rhombohedral Ba3Cr2S6 [R-3c] was studied in PBEsol (remark: not the ground state), where its maximum site-projected spin moment equals 2.791 μB.
Within r2SCAN, Pb_{Li} in tetragonal F6Li2V [P4_2/mnm] (1 in 8) is found to have a substitutional energy of 2.74 eV.
Within PBEsol, the (100) face of tetragonal Ga2Ru2Sc [P4/mbm] (3.5 Å film) is found to have a density of states N(E) averaged over approximately EF ± 0.2 eV of 0.575 states/eV per atom.
The (001) face of tetragonal HfSiTa [I4/mmm] (14.5 Å film) was studied in PBEsol, where its workfunction equals 3.38 eV.
Within optPBE-vdW, Zr_{Hf} (site 2 of 2) in hexagonal GaHf4N2Sn [P-6m2] (1 in 16) (remark: doubtful) is found to have a density of states N(E) averaged over approximately EF ± 0.4 eV of 0.377 states/eV per atom.
monoclinic Ba2Co5Ge4 [C2/m] was studied in PBEsol, where its net magnetization equals 0.13 Bohr magnetons per atom.
Cs_{Ba} in rhombohedral Ba2BiO6Ta (1 in 8) was studied in r²SCAN+D3(BJ) (remark: doubtful), where its substitutional energy equals 3.71 eV.
Within PBEsol, the (11-20) surface of Ta6Nb [R-3] (12.3 Å film) is found to have a surface energy per unit area of 2.91 J m-2.
Within HSE06, the (11-20) face of rhombohedral ordered In0.8Ga0.2As [R3m] (8.5 Å film) is found to have an E_vac − E_VBM of 5.31 eV.
orthorhombic La6MnRu11Sb12 [Cmm2] was studied in PBEsol+DMFT, where its largest long-lived d-shell local moment in the paramagnetic state equals 3.233 μB and its maximum equal-time d-shell moment equals 3.427 μB.
The (010) surface of Ru2AgCu3 [Amm2] (5.0 Å film) was studied in HSE06, where its workfunction equals 4.53 eV.
The (010) surface of Mg3S2Se [Immm] (5.3 Å film) was studied in PBEsol, where its CBM depth below vacuum equals 2.79 eV.
SrHfP2 [R3m] was studied in PBEsol, where its incompressibility equals 81 GPa.
Ta4Pt [P-1] was studied in r2SCAN, where its theoretical band-gap energy equals 0.00 eV.
Mg2Cd3SeTe4 [R3m] was studied in HSE06, where its cell length a equals 4.554 Å, its lattice constant c equals 55.56 Å, its crystal density equals 4.869 g/cc, its ⟨dNN⟩ equals 2.749 Å and its shortest interatomic distance d_min equals 2.569 Å.
Within r2SCAN, the (001) surface of HfCrAl4 [Pmma] (13.1 Å film) is found to have a density of states N(E) averaged over approximately EF ± 0.2 eV of 0.426 states/eV per atom, a spin polarisation near the Fermi level of -7.62 % and a maximum site-projected spin moment of 3.437 μB.
CdI2-type Te2Zr was studied in LDA, where its density of states N(E) averaged over approximately EF ± 0.4 eV equals 0.342 states/eV per atom.
The (010) face of orthorhombic CP2Sc4 [Pbam] (15.5 Å film) was studied in r2SCAN, where its ⟨dNN⟩ equals 2.374 Å, its slab thickness d between the centres of the outermost atoms equals 14.44 Å and its shortest interatomic distance d_min equals 2.205 Å.
Within PBEsol, Nb_{Zr} in hexagonal ordered Hf0.5Zr0.5As0.5P0.5 [P6_3mc] (1 in 8) is found to have a density of states N(E) averaged over approximately EF ± 0.4 eV of 0.263 states/eV per atom.
Within r²SCAN+SOC, v_{Nb}^× (next to 12 Nb and 2 Ru) in triclinic Nb4Ru [P-1] (35-atom cell, Ru-rich) (remark: doubtful: it includes the strain energy of another functional's geometry) is found to have an E_form of 3.15 eV.
Within vdW-DF3-opt1, the (100) surface of Ta2WB2 [P4/mbm] (15.2 Å film) (remark: doubtful: it includes the strain energy of another functional's geometry) is found to have a surface energy per unit area of 4.04 J m-2.
Nb_{Si}^× in tetragonal NbNi2Si2 [I4/mmm] (25-atom cell, from the pure elements) was studied in PBEsol, where its E_form equals 3.80 eV.
Within LDA, Ge_{Bi} (6-fold site) in laitakarite (Bi4Se3) [R-3m] (1 in 16) is found to have a theoretical HOMO-LUMO gap of 0.000 eV.
Within TASK, N_{i}^× in orthorhombic AsSi2Zr5 [Fmmm] (32-atom cell) is found to have a density of states N(E) averaged over approximately EF ± 0.4 eV of 0.614 states/eV per atom.
A nanosheet of monoclinic Hf3Pt2Se10 [C2/m] (2 layers) was studied in HSE06+D3, where its ⟨dNN⟩ equals 2.574 Å, its out-of-plane distance between the outermost atoms equals 9.744 Å and its average layer-to-layer distance equals 6.318 Å.
The (110) face of orthorhombic ordered Si0.5Sn0.5 [Pnnm] (9.8 Å film, hydrogen-capped) was studied in LAK, where its CBM depth below vacuum equals 3.40 eV.
Within r²SCAN+SOC, Ga_{Zn} in tetragonal Ag5Ca2Zn2 [P4/mmm] (1 in 8) is found to have a density of states N(E) averaged over approximately EF ± 0.4 eV of 0.365 states/eV per atom.
The (11-20) face of trigonal CoMo2Ni2Si4 [P-3m1] (3.8 Å film) was studied in PBEsol, where its surface energy per unit area equals 1.94 J m-2.
rhombohedral NiO6Pb2Pt [R3] was studied in BEEF-vdW (remark: not the ground state), where its density of states N(E) averaged over approximately EF ± 0.4 eV equals 0.331 states/eV per atom, its spin polarisation near the Fermi level equals -25.59 % and its maximum site-projected spin moment equals 1.435 μB.
The (110) face of orthorhombic GeInLa3 [Fmmm] (11.6 Å film) was studied in HISS (remark: doubtful: it includes the strain energy of another functional's geometry), where its surface energy per unit area equals 1.09 J m-2.
Within r2SCAN, Hf_{La} in rhombohedral BaLa2O6Ru [R-3] (1 in 8) is found to have a net spin magnetization integrated over the cell of 6.995 μB and a maximum site-projected spin moment of 1.475 μB.
Within r2SCAN, v_{W}^× in rhombohedral MoP3TaW [R3] (24-atom cell) is found to have a density of states N(E) averaged over approximately EF ± 0.4 eV of 0.341 states/eV per atom.